Computed values

Formula & Space group & System & Theory & Remark & Result \\
\hline
CCHCHCCCHC* on Ir(211) & - & - & r2SCAN+rVV10//rev-vdW-DF2 & the same calculation in rev-vdW-DF2 missed its lab check & ΔE_f [CH4(g)/H2(g) reference] 8.17 eV \\
bare Cu(111) & - & reaction [C4H9S]* + CoCp2 → C5H5* + [C4H9S]Co(C5H5) (CoCp2 = bis(cyclopentadienyl)cobalt) at a full inhibitor layer of butanethiol (bound by BuSH → C4H9S* + ½ H2; 6.1 per nm²), less one molecule per cell,, 1.48 nm² cell, gas at 10 Pa & transition-state theory on rev-vdW-DF2//r2SCAN+rVV10 & not checked against measurements; a lower path may exist; an inhibitor lifts off the surface, over an unknown barrier; an unconfirmed saddle; with estimated vibrations & log k (base 10, k in s⁻¹) for the surface reaction from the adsorbed state at 250 °C -14.6 \\
solid Rh(C5H4NO2)(CO)2 (C5H4NO2 has SMILES O=c1ccccn1[O-]) & - & molecular crystal, SG P21/c, 4 f.u./primitive cell & rev-vdW-DF2 & this method missed its lab check on differences between like compounds; this functional's sublimation energies depend on the pseudopotentials & ΔE_sub (static, no vibrations) 104.0 kJ mol⁻¹; enthalpy of sublimation at 298 K, estimated as the static sublimation energy minus 2RT 99.1 kJ mol⁻¹; E(unrelaxed isolated molecule) − E(crystal per molecule) 106.5 kJ mol⁻¹; energy of the gas-phase optimised molecule relative to the isolated molecule in its crystal conformation -2.5 kJ mol⁻¹ \\
an isolated pair of neutral Co and Hg atoms & - & lowest electronic state found, relative to the separate atoms & scalar-relativistic CCSD(T) & not checked against measurements & interaction energy ΔE_int at 2 Å 2.525 eV; interaction energy ΔE_int at 2.2 Å 1.042 eV; interaction energy ΔE_int at 2.4 Å 0.513 eV \\
LaRh2P2 & P4/nmm, No. 129 & r2SCAN-optimized geometry & GGA-PBEsol & - & ρ₀λ product along a (constant mean free path approximation) 15.2 ×10⁻¹⁶ Ω m²; ρλ along the c axis at constant λ 35.0 ×10⁻¹⁶ Ω m²; ρλ product (constant mean free path, from the direction-averaged conductivity) 18.7 ×10⁻¹⁶ Ω m² \\
N2* → 2 N* on CN-precovered Mo(110) (5.3 CN/nm²) & - & slab cell with a surface area of 1.12 nm² & rev-vdW-DF2 & this method missed its lab check on clean surfaces' barriers; the layer rearranges into a higher form than its reference, and a lower one may exist; any barrier to entering the layer is left out & apparent activation barrier, referenced to the gas-phase reactant 0.04 eV \\
zinc-blende InP & F-43m & interstitial O, neutral & r²SCAN & - & minimum oxygen–phosphorus separation r_min 1.57 Å; minimum oxygen–indium separation r_min 2.09 Å; O–In distance to the 2nd nearest In atom 2.95 Å; O–P distance to the 2nd nearest P atom 3.29 Å; d(O–P) for the 3rd nearest P atom 3.38 Å \\
hydroxyl-terminated monoclinic HfO2(-111) with 2.3 terminal and 2.3 bridged OH per nm² & - & band of the bend of OH bonded to two Hf (the 2nd highest in wavenumber of 5 such; 2 modes per cell) at the reacting site after the step O-H* + HfI4 → O-HfI3* + HI, 1.3 nm² per periodic cell & r2SCAN+rVV10 & such values missed their lab check in r2SCAN+rVV10; the product may have lower forms & intensity-weighted ⟨ν̃_harm⟩ 978 1/cm; harmonic frequency of the deuterated isotopologue (D replacing H) 716 1/cm \\